Task: estimate the DFT-r2SCAN result for NaCuS in P4/nmm (+3% biaxial strain in the (001) plane) (remark: without LO-TO splitting).
Answer: highest zone-center phonon 265 cm-1

Q: What does PET-OMat-S (machine-learned potential) give for a two-dimensional structure of SnSc2Te4 (remark: without LO-TO splitting)?
A: The highest zone-center phonon is 238 cm-1.

Task: estimate the SevenNet-0 (machine-learned potential) result for TiVCrN3 in P3m1 (remark: doubtful: it relaxed to a cell whose proportions differ from the given one's by over 8%; without LO-TO splitting).
Answer: highest zone-center phonon 659 cm-1

Task: estimate the DFT-PBEsol result for rock-salt ScP in Fm-3m (remark: without LO-TO splitting).
Answer: highest zone-center phonon 322 cm-1